Computed values

compound  symmetry  functional  result
ZnCrVO4 (zinc chromium vanadium oxide)  Imma  HSE  computed least direct gap 2.93 eV
Rb3Tl2I5 (rubidium thallium iodide)  C2/m  r²SCAN shifted to the HSE06 gap + SOC  onset of direct absorption at 1 per μm 3.36 eV; computed onset above band gap 0.02 eV; onset of direct absorption at 10 per μm 3.74 eV; direct absorption at 589 nm 0.00 per μm; efficiency of an ideal solar cell 0.5 μm thick by direct absorption 1.9 %
Zn3Si4O10(OH)2  P-1  HSE  computed band gap 5.83 eV
C12H11CuIN3O  P-1  r²SCAN+rVV10  mean Bader basin volume (Cu) 13.4 Å³; mean Bader basin volume (C) 9.9 Å³; mean Bader basin volume (O) 19.9 Å³; mean Bader basin volume (N) 12.5 Å³; mean Bader basin volume (H) 6.2 Å³; mean Bader basin volume (I) 48.4 Å³
Cs2NpF8 (cesium neptunium fluoride)  I4/mmm  r²SCAN  electron density of states mass 29 m_e; effective density of conduction states at 300 K 4e+21 per cm³; distance to the next conduction band of its spin 0.00 eV; distance to the conduction bottom of the other spin 0.76 eV; hole density of states mass 16 m_e; effective density of valence states at 300 K 1.7e+21 per cm³
MgFeCrO4  P4122  r²SCAN+U  field gradient Vzz (Cr) -0.67 ×10²¹ V/m²; field gradient's asymmetry (Cr) 0.53; quadrupole coupling size (Cr) 2.44 MHz; highest NQR line (Cr) 1.28 MHz
Sc4In5Al2 intermetallic  P2/m  r²SCAN  log moment slope with log volume -0.57; hydrostatic bulk modulus 73.8 GPa
Zn4P6N12Se  I-43m  r²SCAN  formation energy -0.68 eV/atom